Mn4Nb2O9 in P-3c1 by PBE+U -> electronic permittivity 5.05